1. Ga1 O3 Sc1 (R-3): HSE06 calculated electronic band gap 6.03 eV
2. LaSc2N3 (P-3m1): PBE0 (remark: doubtful: the step to a band edge, which was taken from another method's bands, may not hold here) calculated electronic band gap 1.31 eV
3. S1 Se1 W1, isolated sheet, -0.75% biaxial strain in its plane: PBEsol calculated electronic band gap 1.78 eV
4. Al1 Bi2 O6 Sc1 (R-3): HSE06 calculated electronic band gap 3.85 eV